Calculated properties

* gaseous RhHCl2⁺, quartet, rearranged, cation of: dichlorohydridorhodium: ωB97X-D3(BJ) net atomic charge of rhodium in the Hirshfeld scheme 0.69 e, net atomic charge of hydrogen in the Hirshfeld scheme 0.20 e, algebraically smallest Hirshfeld charge of an individual chlorine atom -0.01 e, most positive Hirshfeld charge on a single Cl atom 0.13 e, Hirshfeld spin population ρ_spin(Rh) 2.42, Hirshfeld spin population ρ_spin(H) 0.00
* gaseous RhOCl2⁻, triplet, anion of: dichlorooxorhodium: ωB97X-D3(BJ) net atomic charge of rhodium in the Hirshfeld scheme 0.28 e, net atomic charge of oxygen in the Hirshfeld scheme -0.35 e, Hirshfeld (stockholder) charge of each Cl atom -0.46 e, Hirshfeld spin population ρ_spin(Rh) 1.16, Hirshfeld spin population ρ_spin(O) 0.72, Hirshfeld spin population ρ_spin of each Cl 0.06
* gaseous Rh(hfac)(C2H4)2⁻, doublet, anion of: bis(ethylene)(hexafluoroacetylacetonato)rhodium: ωB97X-D3(BJ) net atomic charge of rhodium in the Hirshfeld scheme 0.43 e, Hirshfeld charge on the hexafluoroacetylacetonato ligand -1.08 e, Hirshfeld charge on each ethylene ligand -0.17 e, Hirshfeld spin population ρ_spin(Rh) 0.01, Hirshfeld spin population on the hexafluoroacetylacetonato ligand 0.98, Hirshfeld spin population on each ethylene ligand 0.00
* gaseous RhH(CO)3⁺, doublet, cation of: tricarbonylhydridorhodium: ωB97X-D3(BJ) net atomic charge of rhodium in the Hirshfeld scheme 0.49 e, net atomic charge of hydrogen in the Hirshfeld scheme -0.02 e, algebraically smallest Hirshfeld charge of an individual carbon monoxide ligand 0.17 e, highest sum of the C and O Hirshfeld charges within one carbonyl ligand 0.18 e, Hirshfeld spin population ρ_spin(Rh) 0.97, Hirshfeld spin population ρ_spin(H) 0.00
* gaseous RhCl(NH2)⁻, triplet, anion of: amidochlororhodium: ωB97X-D3(BJ) net atomic charge of rhodium in the Hirshfeld scheme -0.05 e, net atomic charge of chlorine in the Hirshfeld scheme -0.55 e, amido ligand charge (Hirshfeld) -0.40 e, Hirshfeld spin population ρ_spin(Rh) 1.79, Hirshfeld spin population ρ_spin(Cl) 0.06, Hirshfeld-integrated spin density on the amide (NH2) ligand 0.15
* gaseous Rh(SiH3)(CO)4, name: tetracarbonyl(silyl)rhodium: ωB97X-D3(BJ) net atomic charge of rhodium in the Hirshfeld scheme 0.15 e, Hirshfeld charge of the silyl group -0.10 e, algebraically smallest Hirshfeld charge of an individual carbon monoxide ligand -0.02 e, highest sum of the C and O Hirshfeld charges within one carbonyl ligand 0.01 e
* gaseous RhH(CO)2⁻, doublet, anion of: dicarbonylhydridorhodium: ωB97X-D3(BJ) net atomic charge of rhodium in the Hirshfeld scheme -0.16 e, net atomic charge of hydrogen in the Hirshfeld scheme -0.25 e, algebraically smallest Hirshfeld charge of an individual carbon monoxide ligand -0.32 e, highest sum of the C and O Hirshfeld charges within one carbonyl ligand -0.27 e, Hirshfeld spin population ρ_spin(Rh) 0.66, Hirshfeld spin population ρ_spin(H) 0.06
* gaseous Rh(CO)(NH3), name: ammine(carbonyl)rhodium: ωB97X-D3(BJ) net atomic charge of rhodium in the Hirshfeld scheme -0.04 e, Hirshfeld fragment charge of CO -0.18 e, net charge on the ammine ligand from Hirshfeld population analysis 0.21 e, Hirshfeld spin population ρ_spin(Rh) 1.03, sum of Hirshfeld spin populations on C and O of the carbonyl ligand -0.04, Hirshfeld spin on the ammonia ligand 0.00